crystal; symmetry; system; functional; remark; result
CsKNa₂Te₂ (101̄0) surface; P3̄m1; 13.9 Å film; sX-LDA; -; computed smallest direct gap 1.533 eV
MgTi₂Pd₉; P4/mmm; neutral vacant Ti site (VTi), 48-atom cell, from the pure elements; DFT-HSE06; doubtful: it includes the strain energy of another functional's geometry; defect formation energy 4.61 eV